Relaxed structures from a DFT study of Ag on Zn's site next to Al on Zn's site in ZnO (P63mc)

They can include metastable forms and reference structures, such as a clean host or a free molecule. Learned potentials proposed many of the starting structures, and made any amorphous part.

A periodic cell (AgAlO150Zn148, charge +1, net moment 1 μB), relaxed in DD-r2SCAN (23.1% exact exchange):
300
Lattice="16.1289 0 0 -8.0644 13.968 0 0 0 15.5288" pbc="T T T"
Zn -0.022 1.93 0.005
Zn 3.319 1.923 0.03
Zn 6.488 1.857 0.003
Zn 4.867 4.677 0.01
Zn 6.445 7.411 0.004
Zn 8.034 10.113 0.029
Zn 6.373 13.019 0.006
Zn 0.013 13.054 0.008
O -3.227 13.042 1.782
O -0.005 1.877 1.968
O 3.25 1.86 1.982
O 6.453 1.85 1.963
O 9.681 1.861 1.963
O 12.908 1.86 1.961
O 8.066 4.648 1.962
O -1.616 4.666 1.966
O 1.62 4.653 1.962
O 4.848 4.652 1.976
O 11.293 4.655 1.962
O 3.226 7.448 1.965
O 6.452 7.438 1.973
O 9.68 7.449 1.963
O -3.23 7.458 1.965
O -0.004 7.458 1.959
O 1.604 10.247 1.967
O 4.835 10.24 1.966
O 8.06 10.223 1.987
O -4.844 10.259 1.955
O -1.627 10.259 1.956
O -0.014 13.042 1.969
O 3.211 13.037 1.967
O 6.435 13.035 1.97
O -6.49 13.063 1.991
Zn -4.856 12.112 2.541
Zn 4.853 0.933 2.596
Zn 8.08 0.938 2.596
Zn 11.296 0.932 2.585
Zn 14.517 0.931 2.59
Zn 1.607 0.978 2.597
Zn -0.004 3.745 2.59
Zn 3.23 3.739 2.599
Zn 6.459 3.722 2.591
Zn 9.684 3.725 2.585
Zn 12.906 3.723 2.582
Zn -1.616 6.527 2.585
Zn 1.608 6.521 2.577
Zn 4.834 6.518 2.593
Zn 8.069 6.512 2.584
Zn 11.292 6.514 2.584
Zn -3.235 9.313 2.584
Zn -0.009 9.315 2.581
Zn 3.218 9.31 2.582
Zn 6.435 9.296 2.598
Zn 9.683 9.304 2.594
Zn -1.61 12.104 2.584
Zn 1.606 12.104 2.593
Zn 4.819 12.099 2.59
Zn 8.023 12.081 2.593
O 4.839 0.914 4.545
O 1.608 6.52 4.548
O -3.233 9.324 4.55
O -0.01 9.32 4.549
O -4.838 12.126 4.501
O -1.636 12.118 4.534
O 1.615 0.936 4.556
O 8.063 0.93 4.559
O 11.29 0.931 4.554
O 14.521 0.929 4.559
O 0 3.727 4.558
O 3.227 3.72 4.564
O 6.451 3.717 4.557
O 9.678 3.722 4.554
O 12.905 3.724 4.551
O -1.617 6.526 4.554
O 4.836 6.516 4.56
O 8.066 6.516 4.554
O 11.291 6.52 4.552
O 3.218 9.313 4.552
O 6.448 9.31 4.564
O 9.68 9.318 4.56
O 1.601 12.108 4.559
O 4.834 12.106 4.558
O 8.064 12.105 4.556
Zn -0.001 1.867 5.184
Zn 3.229 1.861 5.184
Zn 6.452 1.859 5.181
Zn 9.68 1.863 5.178
Zn 12.904 1.863 5.171
Zn -1.616 4.662 5.17
Zn 1.612 4.661 5.175
Zn 4.842 4.655 5.179
Zn 8.067 4.654 5.174
Zn 11.292 4.657 5.17
Zn 6.452 7.444 5.174
Zn 9.678 7.45 5.172
Zn -3.23 7.458 5.171
Zn -0.002 7.455 5.17
Zn 3.221 7.45 5.171
Zn -1.619 10.249 5.172
Zn 1.607 10.242 5.175
Zn 4.831 10.242 5.174
Zn 8.061 10.241 5.18
Zn -4.842 10.262 5.167
Zn -6.456 13.04 5.173
Zn -3.24 13.032 5.2
Zn -0.01 13.037 5.177
Zn 3.219 13.037 5.175
Zn 6.447 13.036 5.181
O 6.45 1.858 7.147
O 9.675 1.86 7.147
O 12.905 1.862 7.141
O -1.613 4.659 7.141
O 1.614 4.658 7.144
O 4.841 4.652 7.147
O 8.065 4.653 7.143
O 11.291 4.656 7.14
O 3.223 7.45 7.14
O 6.452 7.447 7.142
O -3.228 7.459 7.142
O -0.002 7.455 7.14
O 9.678 7.451 7.141
O 1.606 10.245 7.144
O 4.834 10.243 7.143
O -4.84 10.26 7.138
O -1.618 10.25 7.14
O -6.451 13.038 7.143
O -0.01 13.037 7.145
O 3.221 13.036 7.145
O 0.007 1.86 7.154
O 3.225 1.857 7.152
O 8.065 10.249 7.151
O -3.236 13.034 7.159
O 6.454 13.034 7.151
Zn 1.613 0.927 7.782
Zn 4.84 0.934 7.771
Zn 8.065 0.931 7.768
Zn 11.293 0.932 7.759
Zn 14.515 0.932 7.76
Zn -0.001 3.729 7.759
Zn 3.224 3.727 7.76
Zn 6.454 3.724 7.764
Zn 9.68 3.726 7.759
Zn 12.904 3.725 7.757
Zn -1.615 6.523 7.754
Zn 1.61 6.522 7.759
Zn 4.836 6.519 7.755
Zn 8.066 6.517 7.758
Zn 11.291 6.518 7.756
Zn -3.231 9.319 7.761
Zn -0.006 9.314 7.762
Zn 3.221 9.311 7.758
Zn 6.447 9.31 7.752
Zn 9.681 9.312 7.753
Zn -4.852 12.109 7.79
Zn -1.615 12.104 7.772
Zn 1.608 12.106 7.761
Zn 4.835 12.104 7.758
Zn 8.067 12.108 7.776
O 4.845 0.934 9.742
O 8.065 0.929 9.743
O 11.294 0.93 9.731
O 14.518 0.93 9.732
O 0.002 3.728 9.73
O 3.226 3.725 9.732
O 6.455 3.72 9.737
O 9.68 3.724 9.73
O 12.906 3.723 9.728
O -1.614 6.523 9.726
O 1.61 6.52 9.73
O 4.836 6.518 9.726
O 8.067 6.516 9.728
O 11.292 6.518 9.727
O -3.229 9.322 9.736
O -0.008 9.316 9.735
O 3.221 9.312 9.729
O 6.446 9.308 9.723
O 9.683 9.309 9.726
O -1.615 12.105 9.743
O 1.606 12.107 9.734
O 4.836 12.103 9.73
O 1.618 0.923 9.763
O -4.854 12.114 9.764
O 8.073 12.109 9.755
Zn -0.006 1.87 10.342
Zn 3.235 1.871 10.346
Zn 9.684 1.864 10.343
Zn 12.905 1.864 10.348
Zn -1.614 4.661 10.34
Zn 1.614 4.66 10.346
Zn 4.842 4.659 10.341
Zn 8.069 4.657 10.346
Zn 11.294 4.656 10.342
Zn 3.225 7.45 10.343
Zn 6.451 7.445 10.339
Zn 9.679 7.445 10.344
Zn -3.227 7.451 10.339
Zn -0.001 7.45 10.344
Zn 1.611 10.242 10.343
Zn 4.836 10.239 10.343
Zn 8.061 10.228 10.329
Zn -3.226 13.039 10.342
Zn 3.224 13.036 10.342
Zn 6.442 13.037 10.342
Zn 6.458 1.865 10.36
Zn -4.844 10.24 10.356
Zn -1.615 10.243 10.36
Zn -6.461 13.038 10.405
Zn 0 13.036 10.356
O -0.002 1.872 12.318
O 3.261 1.871 12.327
O 6.454 1.858 12.344
O 9.686 1.861 12.316
O 12.912 1.86 12.321
O -1.615 4.663 12.311
O 1.62 4.656 12.32
O 4.849 4.657 12.312
O 8.07 4.651 12.32
O 11.297 4.653 12.314
O 3.225 7.448 12.315
O 6.454 7.436 12.309
O 9.681 7.443 12.317
O -3.227 7.455 12.311
O -0.001 7.454 12.318
O 1.61 10.242 12.317
O 4.837 10.238 12.315
O 8.06 10.209 12.299
O -4.846 10.251 12.333
O -1.618 10.259 12.343
O -3.219 13.045 12.318
O -0.01 13.034 12.338
O 3.217 13.037 12.314
O 6.439 13.035 12.317
O -6.465 13.04 12.42
Zn 4.851 0.927 12.926
Zn 8.083 0.935 12.93
Zn 11.299 0.929 12.931
Zn 14.521 0.927 12.935
Zn 1.625 0.988 12.915
Zn -0.004 3.741 12.931
Zn 3.237 3.743 12.935
Zn 6.457 3.733 12.932
Zn 9.687 3.725 12.929
Zn 12.909 3.724 12.932
Zn -1.616 6.523 12.929
Zn 1.612 6.521 12.932
Zn 4.838 6.52 12.927
Zn 8.066 6.515 12.931
Zn 11.295 6.513 12.929
Zn -3.232 9.306 12.934
Zn 0.002 9.311 12.931
Zn 3.224 9.308 12.931
Zn 6.441 9.293 12.932
Zn 9.672 9.299 12.933
Zn -4.817 12.102 12.944
Zn -1.616 12.113 12.93
Zn 1.615 12.1 12.929
Zn 4.824 12.098 12.93
Zn 8.016 12.054 12.911
O 8.077 0.93 14.904
O 11.299 0.926 14.905
O 14.544 0.914 14.913
O 1.682 1.19 14.882
O 6.45 3.697 14.91
O 9.683 3.721 14.902
O 12.912 3.718 14.905
O -0.007 3.772 14.9
O 3.27 3.75 14.907
O -1.615 6.536 14.9
O 1.609 6.526 14.905
O 4.831 6.514 14.899
O 8.071 6.507 14.907
O 11.297 6.512 14.901
O -3.221 9.31 14.904
O -0.02 9.34 14.906
O 3.21 9.308 14.903
O 6.412 9.253 14.901
O 9.697 9.313 14.909
O 7.857 11.91 14.88
O -4.557 12.115 14.913
O 1.577 12.102 14.904
O 4.781 12.089 14.9
O 4.867 0.761 14.966
O -1.715 12.203 14.97
Ag -6.692 13.159 15.4
Zn 9.697 1.867 15.523
Zn 12.916 1.857 15.519
Zn 8.073 4.645 15.521
Zn 11.298 4.65 15.52
Zn -1.623 4.681 15.525
Zn 1.628 4.661 15.516
Zn -3.228 7.45 15.523
Zn 3.224 7.449 15.522
Zn 9.689 7.436 15.521
Zn -0.002 7.461 15.516
Zn -1.628 10.245 15.52
Zn 1.611 10.24 15.527
Zn 4.83 10.228 15.52
Zn -4.829 10.251 15.515
Al -3.197 13.029 15.52
Zn 3.193 13.035 15.526

A periodic cell (AgAlO150Zn148), relaxed in DD-r2SCAN (23.1% exact exchange):
300
Lattice="16.1289 0 0 -8.0644 13.968 0 0 0 15.5288" pbc="T T T"
Zn 3.226 1.86 0
Zn 6.46 1.853 0.001
Zn 9.682 1.876 -0.001
Zn 4.849 4.662 0.007
Zn 6.445 7.426 0.002
Zn 1.62 10.24 0
Ag -6.508 12.988 0.046
Zn 3.2 13.044 -0.001
Zn 0.027 13.06 0.013
O -3.204 13.031 1.782
O 6.447 1.848 1.964
O -0.005 1.875 1.966
O 3.242 1.859 1.965
O 9.675 1.867 1.969
O 12.9 1.865 1.965
O -1.619 4.664 1.968
O 1.618 4.653 1.958
O 4.846 4.653 1.975
O 8.062 4.65 1.966
O 11.286 4.659 1.967
O -3.225 7.448 1.968
O 3.226 7.447 1.966
O 6.451 7.439 1.973
O -0.001 7.455 1.962
O 9.678 7.456 1.964
O -4.823 10.244 1.962
O 1.609 10.246 1.969
O 4.835 10.242 1.961
O 8.059 10.235 1.969
O -1.615 10.254 1.958
O -0.002 13.044 1.974
O 3.212 13.041 1.97
O 6.439 13.037 1.966
O -6.438 13.042 2.32
Zn 4.835 0.926 2.58
Zn 8.073 0.94 2.597
Zn 11.292 0.935 2.585
Zn 14.52 0.93 2.578
Zn 1.605 0.967 2.612
Zn -0.003 3.734 2.577
Zn 3.228 3.727 2.583
Zn 6.454 3.72 2.589
Zn 9.679 3.729 2.589
Zn 12.902 3.727 2.581
Zn -1.611 6.521 2.586
Zn 1.612 6.515 2.576
Zn 4.836 6.517 2.59
Zn 8.068 6.518 2.582
Zn 11.288 6.521 2.584
Zn -3.221 9.302 2.587
Zn 0 9.311 2.584
Zn 3.226 9.31 2.58
Zn 6.446 9.307 2.58
Zn 9.678 9.322 2.581
Zn -4.816 12.088 2.603
Zn -1.596 12.1 2.585
Zn 1.615 12.103 2.595
Zn 4.83 12.105 2.577
Zn 8.04 12.095 2.607
O 4.846 0.914 4.535
O 1.611 6.519 4.548
O -1.615 12.113 4.537
O 8.064 0.931 4.561
O 11.284 0.933 4.555
O 14.512 0.935 4.553
O 1.617 0.972 4.598
O -0.003 3.735 4.55
O 3.233 3.727 4.553
O 6.453 3.718 4.557
O 9.675 3.724 4.559
O 12.9 3.729 4.552
O -1.612 6.524 4.556
O 4.836 6.516 4.559
O 8.066 6.514 4.553
O 11.292 6.52 4.555
O -3.218 9.309 4.554
O -0.003 9.316 4.553
O 3.221 9.31 4.551
O 6.446 9.303 4.552
O 9.683 9.312 4.553
O -4.784 12.092 4.575
O 1.605 12.104 4.562
O 4.825 12.105 4.55
O 8.035 12.087 4.596
Zn -6.446 13.036 5.089
Zn -0.01 1.874 5.177
Zn 3.24 1.868 5.181
Zn 6.451 1.86 5.177
Zn 9.678 1.865 5.182
Zn 12.9 1.866 5.165
Zn -1.616 4.66 5.168
Zn 1.615 4.655 5.165
Zn 4.842 4.657 5.176
Zn 8.063 4.655 5.177
Zn 11.289 4.658 5.173
Zn -3.225 7.448 5.177
Zn 3.223 7.449 5.171
Zn 6.451 7.445 5.17
Zn 9.677 7.449 5.169
Zn 0.002 7.451 5.172
Zn -4.833 10.234 5.181
Zn -1.613 10.246 5.175
Zn 1.613 10.24 5.177
Zn 4.837 10.243 5.163
Zn 8.061 10.23 5.177
Zn -3.211 13.039 5.214
Zn 0 13.038 5.181
Zn 3.221 13.039 5.172
Zn 6.438 13.04 5.173
O -0.004 1.869 7.148
O 3.239 1.865 7.15
O 6.454 1.861 7.145
O 12.895 1.868 7.135
O -1.615 4.66 7.139
O 1.616 4.659 7.136
O 4.842 4.654 7.146
O 8.063 4.654 7.147
O 11.288 4.658 7.144
O 3.224 7.449 7.142
O 6.451 7.444 7.14
O 9.677 7.445 7.139
O -3.225 7.453 7.147
O 0.001 7.452 7.144
O -4.833 10.238 7.149
O -1.611 10.246 7.144
O 1.61 10.243 7.148
O 4.833 10.24 7.133
O 8.065 10.233 7.148
O -6.444 13.035 7.097
O -0.003 13.037 7.149
O 3.219 13.038 7.142
O 6.442 13.039 7.144
O 9.673 1.862 7.151
O -3.214 13.039 7.171
Zn 1.614 0.92 7.73
Zn 14.509 0.935 7.746
Zn -4.85 12.108 7.745
Zn 8.073 12.111 7.723
Zn 4.844 0.937 7.775
Zn 8.063 0.931 7.773
Zn 11.291 0.932 7.761
Zn 0 3.731 7.755
Zn 3.224 3.728 7.761
Zn 6.452 3.724 7.768
Zn 9.678 3.727 7.764
Zn 12.903 3.726 7.758
Zn -1.612 6.519 7.761
Zn 1.613 6.517 7.761
Zn 4.838 6.518 7.759
Zn 8.064 6.519 7.761
Zn 11.29 6.52 7.761
Zn -3.222 9.313 7.771
Zn -0.001 9.311 7.768
Zn 3.226 9.31 7.76
Zn 6.445 9.309 7.751
Zn 9.68 9.307 7.756
Zn -1.605 12.1 7.781
Zn 1.613 12.105 7.766
Zn 4.833 12.101 7.751
O 1.616 0.928 9.711
O 4.847 0.933 9.741
O 8.062 0.93 9.747
O 11.289 0.932 9.731
O 14.507 0.938 9.711
O 0.001 3.734 9.722
O 3.224 3.726 9.73
O 6.452 3.72 9.741
O 9.677 3.727 9.735
O 12.902 3.727 9.728
O -1.613 6.52 9.732
O 1.613 6.517 9.732
O 4.837 6.516 9.73
O 8.065 6.518 9.732
O 11.29 6.52 9.732
O -3.22 9.316 9.742
O -0.003 9.313 9.741
O 3.224 9.31 9.731
O 6.442 9.307 9.718
O 9.684 9.307 9.724
O -4.84 12.105 9.721
O -1.605 12.101 9.749
O 1.609 12.106 9.738
O 4.829 12.099 9.719
O 8.066 12.108 9.703
Zn -0.004 1.862 10.317
Zn 3.222 1.862 10.336
Zn 9.682 1.865 10.348
Zn 12.904 1.864 10.348
Zn -1.612 4.655 10.347
Zn 4.836 4.656 10.35
Zn 11.292 4.658 10.348
Zn -3.226 7.449 10.348
Zn 3.226 7.448 10.349
Zn 6.45 7.451 10.347
Zn -4.842 10.246 10.346
Zn 1.616 10.241 10.349
Zn 4.839 10.243 10.349
Zn 8.061 10.241 10.312
Zn -6.456 13.035 10.337
Zn -3.229 13.034 10.332
Zn 3.23 13.037 10.348
Zn 6.447 13.039 10.311
Zn 6.452 1.864 10.368
Zn 1.612 4.654 10.353
Zn 8.064 4.659 10.351
Zn 0.001 7.446 10.351
Zn 9.676 7.45 10.351
Zn -1.611 10.241 10.369
Zn 0.003 13.037 10.364
O -0.017 1.868 12.279
O 3.25 1.858 12.306
O 6.446 1.856 12.349
O 9.678 1.865 12.32
O 12.898 1.868 12.318
O 1.615 4.649 12.323
O -1.614 4.659 12.316
O 4.838 4.654 12.319
O 8.062 4.655 12.324
O 11.29 4.66 12.319
O 3.224 7.448 12.319
O 6.449 7.445 12.315
O 9.677 7.449 12.323
O -3.225 7.452 12.319
O 0.002 7.451 12.323
O -4.841 10.248 12.32
O 1.614 10.241 12.321
O 4.84 10.244 12.318
O 8.063 10.219 12.273
O -6.447 13.027 12.312
O -3.213 13.04 12.304
O -0.005 13.034 12.344
O 3.221 13.039 12.317
O 6.43 13.051 12.271
O -1.612 10.256 12.351
Zn 1.6 0.938 12.908
Zn 4.832 0.919 12.923
Zn 8.075 0.935 12.937
Zn 11.295 0.931 12.935
Zn 14.518 0.928 12.925
Zn -0.003 3.712 12.938
Zn 3.225 3.715 12.94
Zn 6.448 3.732 12.936
Zn 9.68 3.729 12.933
Zn 12.905 3.727 12.936
Zn -1.613 6.516 12.935
Zn 1.614 6.511 12.938
Zn 4.838 6.518 12.934
Zn 8.062 6.522 12.936
Zn 11.291 6.521 12.936
Zn -3.236 9.31 12.939
Zn 0.007 9.308 12.938
Zn 3.233 9.31 12.937
Zn 6.457 9.315 12.937
Zn 9.667 9.319 12.927
Zn -4.836 12.113 12.931
Zn -1.619 12.114 12.934
Zn 1.623 12.1 12.934
Zn 4.847 12.111 12.937
Zn 8.039 12.095 12.889
O 1.618 1.167 14.809
O 7.803 11.955 14.785
O 8.066 0.937 14.911
O 11.279 0.936 14.908
O 14.502 0.937 14.898
O 3.264 3.725 14.91
O 6.446 3.697 14.913
O 9.673 3.729 14.905
O 12.894 3.732 14.908
O -0.02 3.76 14.903
O -1.612 6.529 14.905
O 1.612 6.515 14.91
O 4.834 6.507 14.905
O 8.068 6.51 14.909
O 11.286 6.523 14.908
O -3.208 9.296 14.908
O -0.011 9.333 14.912
O 3.218 9.306 14.907
O 6.423 9.261 14.902
O 9.691 9.329 14.904
O -4.468 12.059 14.87
O 1.585 12.102 14.908
O 4.775 12.103 14.902
O 4.859 0.749 14.963
O -1.683 12.201 14.973
Zn -0.012 1.877 15.516
Zn 12.9 1.867 15.521
Zn 1.62 4.637 15.509
Zn -1.623 4.668 15.525
Zn 8.061 4.651 15.524
Zn 11.285 4.662 15.524
Zn -3.226 7.441 15.526
Zn 3.227 7.445 15.522
Zn 0.002 7.453 15.518
Zn 9.676 7.46 15.52
Zn -4.825 10.242 15.521
Zn -1.623 10.243 15.519
Zn 4.845 10.245 15.511
Zn 8.037 10.214 15.524
Al -3.174 13.019 15.52
Zn 6.411 13.037 15.517

A periodic cell (AgAlO150Zn148, charge +1, net moment 1 μB), relaxed in r2SCAN:
300
Lattice="16.1778 0 0 -8.0889 14.0103 0 0 0 15.6339" pbc="T T T"
Zn -0.02 1.93 0.01
Zn 3.329 1.932 0.035
Zn 6.505 1.863 0.006
Zn -1.629 4.695 0
Zn 4.882 4.692 0.015
Zn 6.464 7.429 0.009
Zn 8.053 10.143 0.03
Zn 1.615 10.27 0.002
Zn 0.012 13.093 0.011
Zn 3.202 13.076 0.002
Zn 6.399 13.058 0.009
O -3.235 13.081 1.793
O -0.002 1.882 1.98
O 3.258 1.867 1.992
O 6.472 1.856 1.974
O 9.711 1.867 1.974
O 12.948 1.865 1.973
O -1.62 4.679 1.977
O 1.625 4.668 1.971
O 4.863 4.667 1.987
O 8.091 4.662 1.973
O 11.327 4.669 1.973
O -3.239 7.48 1.975
O -0.004 7.48 1.97
O 3.235 7.471 1.975
O 6.472 7.462 1.984
O 9.709 7.473 1.973
O -4.857 10.29 1.967
O -1.63 10.29 1.966
O 1.609 10.278 1.977
O 4.85 10.271 1.974
O 8.084 10.26 1.994
O -0.013 13.082 1.98
O 3.222 13.077 1.978
O 6.459 13.073 1.98
O -6.497 13.102 2.053
Zn 4.866 0.934 2.616
Zn 8.104 0.941 2.617
Zn 11.331 0.935 2.607
Zn 14.563 0.933 2.61
Zn 1.613 0.974 2.626
Zn 6.479 3.733 2.613
Zn 9.713 3.737 2.606
Zn 12.945 3.735 2.603
Zn -0.003 3.755 2.611
Zn 3.239 3.751 2.62
Zn -1.621 6.547 2.606
Zn 1.613 6.541 2.598
Zn 4.849 6.539 2.614
Zn 8.094 6.532 2.605
Zn 11.326 6.535 2.604
Zn -3.243 9.341 2.604
Zn -0.008 9.344 2.602
Zn 3.229 9.339 2.603
Zn 6.456 9.328 2.616
Zn 9.712 9.335 2.612
Zn -4.869 12.149 2.57
Zn -1.615 12.141 2.605
Zn 1.612 12.141 2.614
Zn 4.836 12.136 2.609
Zn 8.059 12.125 2.619
O -4.847 12.159 4.539
O 1.621 0.944 4.594
O 4.854 0.918 4.572
O 8.088 0.933 4.587
O 11.324 0.934 4.583
O 14.565 0.933 4.586
O 0 3.739 4.585
O 3.238 3.734 4.592
O 6.471 3.729 4.586
O 9.708 3.734 4.582
O 12.944 3.736 4.58
O -1.621 6.545 4.582
O 1.613 6.54 4.576
O 4.85 6.536 4.588
O 8.091 6.535 4.581
O 11.325 6.54 4.58
O -0.009 9.348 4.577
O 3.229 9.341 4.58
O 6.468 9.339 4.59
O 9.709 9.346 4.586
O -3.241 9.351 4.577
O 1.607 12.144 4.587
O 4.849 12.143 4.585
O 8.086 12.141 4.591
O -1.638 12.154 4.563
Zn -0.004 1.875 5.223
Zn 3.242 1.87 5.224
Zn 6.472 1.865 5.219
Zn 9.709 1.869 5.217
Zn 12.943 1.869 5.209
Zn -1.621 4.676 5.209
Zn 1.617 4.675 5.214
Zn 4.857 4.671 5.217
Zn 8.091 4.668 5.213
Zn 11.326 4.671 5.208
Zn -3.239 7.48 5.21
Zn -0.002 7.477 5.209
Zn 3.231 7.473 5.209
Zn 6.472 7.467 5.211
Zn 9.708 7.472 5.209
Zn -4.855 10.289 5.206
Zn -1.623 10.28 5.21
Zn 1.613 10.273 5.213
Zn 4.846 10.273 5.211
Zn 8.085 10.27 5.219
Zn -6.473 13.08 5.208
Zn -3.245 13.073 5.239
Zn -0.009 13.077 5.215
Zn 3.229 13.077 5.213
Zn 6.465 13.077 5.219
O 0.005 1.868 7.2
O 3.237 1.864 7.198
O 6.47 1.864 7.192
O 9.705 1.866 7.193
O 12.944 1.868 7.186
O -1.618 4.673 7.187
O 1.619 4.672 7.19
O 4.856 4.666 7.193
O 8.089 4.668 7.189
O 11.326 4.67 7.185
O -3.238 7.481 7.187
O -0.002 7.477 7.186
O 3.233 7.472 7.186
O 6.472 7.469 7.187
O 9.708 7.473 7.185
O -4.853 10.288 7.183
O -1.622 10.281 7.185
O 1.612 10.276 7.19
O 4.849 10.274 7.187
O 8.089 10.277 7.195
O -6.47 13.078 7.186
O -3.243 13.074 7.205
O -0.009 13.077 7.19
O 3.231 13.076 7.19
O 6.472 13.075 7.195
Zn 1.618 0.931 7.832
Zn 4.856 0.937 7.828
Zn 8.09 0.933 7.825
Zn 11.327 0.934 7.815
Zn 14.559 0.935 7.816
Zn -0.001 3.741 7.816
Zn 3.235 3.739 7.817
Zn 6.474 3.735 7.82
Zn 9.709 3.737 7.815
Zn 12.943 3.736 7.813
Zn -1.62 6.542 7.811
Zn 1.615 6.541 7.815
Zn 4.851 6.539 7.811
Zn 8.091 6.537 7.813
Zn 11.325 6.538 7.812
Zn -3.239 9.347 7.818
Zn -0.006 9.342 7.818
Zn 3.231 9.34 7.813
Zn 6.466 9.338 7.807
Zn 9.711 9.339 7.809
Zn -4.864 12.144 7.839
Zn -1.618 12.14 7.829
Zn 1.613 12.143 7.817
Zn 4.849 12.14 7.814
Zn 8.091 12.145 7.825
O 1.623 0.928 9.818
O 4.86 0.936 9.805
O 8.089 0.932 9.806
O 11.329 0.933 9.794
O 14.562 0.933 9.795
O 0.002 3.739 9.795
O 3.236 3.737 9.796
O 6.475 3.731 9.8
O 9.709 3.736 9.793
O 12.945 3.734 9.791
O -1.619 6.542 9.789
O 1.615 6.539 9.793
O 4.851 6.537 9.789
O 8.091 6.536 9.791
O 11.326 6.538 9.79
O -3.237 9.349 9.799
O -0.008 9.344 9.798
O 3.231 9.34 9.791
O 6.465 9.335 9.784
O 9.713 9.336 9.787
O -4.864 12.148 9.819
O -1.619 12.142 9.806
O 1.612 12.144 9.797
O 4.85 12.139 9.792
O 8.095 12.144 9.81
Zn -0.005 1.874 10.415
Zn 3.244 1.875 10.419
Zn 6.477 1.871 10.434
Zn 9.714 1.87 10.416
Zn 12.944 1.869 10.421
Zn -1.619 4.674 10.415
Zn 1.618 4.674 10.42
Zn 4.857 4.673 10.415
Zn 8.093 4.671 10.419
Zn 11.329 4.67 10.416
Zn -3.237 7.473 10.413
Zn -0.001 7.473 10.418
Zn 3.235 7.472 10.416
Zn 6.471 7.468 10.412
Zn 9.708 7.468 10.417
Zn -4.858 10.271 10.428
Zn -1.62 10.274 10.434
Zn 1.617 10.273 10.416
Zn 4.851 10.27 10.417
Zn 8.086 10.259 10.398
Zn -3.235 13.078 10.416
Zn 0 13.075 10.43
Zn 3.234 13.076 10.416
Zn 6.463 13.076 10.412
Zn -6.478 13.077 10.459
O -0.001 1.875 12.398
O 3.268 1.874 12.407
O 6.472 1.864 12.425
O 9.715 1.867 12.397
O 12.951 1.865 12.402
O -1.619 4.676 12.393
O 1.623 4.669 12.401
O 4.863 4.671 12.393
O 8.094 4.665 12.4
O 11.332 4.667 12.395
O -3.237 7.477 12.392
O -0.001 7.476 12.398
O 3.234 7.47 12.395
O 6.473 7.459 12.389
O 9.71 7.466 12.398
O 8.085 10.24 12.374
O -4.862 10.282 12.412
O -1.623 10.289 12.424
O 1.615 10.273 12.397
O 4.853 10.27 12.396
O -3.23 13.083 12.399
O -0.009 13.073 12.419
O 3.228 13.076 12.395
O 6.46 13.075 12.394
O -6.48 13.076 12.469
Zn 4.864 0.93 13.018
Zn 8.107 0.938 13.021
Zn 11.333 0.932 13.023
Zn 14.565 0.93 13.027
Zn 1.628 0.975 13.004
Zn -0.003 3.748 13.023
Zn 6.476 3.745 13.023
Zn 9.716 3.737 13.02
Zn 12.948 3.735 13.024
Zn 3.245 3.752 13.026
Zn -1.62 6.542 13.02
Zn 1.617 6.541 13.023
Zn 4.852 6.539 13.018
Zn 8.09 6.535 13.022
Zn 11.329 6.533 13.02
Zn -3.244 9.335 13.025
Zn 0.002 9.339 13.022
Zn 3.234 9.337 13.022
Zn 6.462 9.323 13.023
Zn 9.701 9.329 13.022
Zn -4.838 12.139 13.036
Zn -1.622 12.149 13.023
Zn 1.621 12.136 13.02
Zn 4.841 12.135 13.022
Zn 8.049 12.095 12.993
O 8.1 0.933 15.002
O 11.332 0.93 15.003
O 14.584 0.918 15.011
O 1.688 1.211 14.966
O 6.47 3.709 15.008
O 9.713 3.732 15
O 12.95 3.73 15.004
O -0.008 3.78 15
O 3.28 3.765 15.005
O 1.612 6.545 15.003
O 4.844 6.533 14.996
O 8.096 6.526 15.005
O 11.331 6.532 14.999
O -1.621 6.555 14.998
O -3.234 9.34 15.002
O 3.219 9.337 15
O 6.427 9.275 14.998
O 9.724 9.343 15.007
O -0.021 9.368 15.004
O 7.854 11.931 14.951
O 1.582 12.139 15.002
O 4.795 12.128 14.999
O -4.579 12.154 15.008
O 4.879 0.765 15.065
O -1.721 12.239 15.068
Ag -6.734 13.204 15.505
Zn 9.725 1.872 15.632
Zn 12.953 1.863 15.629
Zn 1.632 4.675 15.624
Zn 8.098 4.659 15.63
Zn 11.331 4.665 15.629
Zn -3.239 7.474 15.632
Zn -0.003 7.485 15.625
Zn 3.233 7.472 15.63
Zn 9.717 7.46 15.629
Zn -4.85 10.289 15.624
Zn -1.635 10.276 15.628
Zn 4.845 10.26 15.627
Al -3.212 13.068 15.627
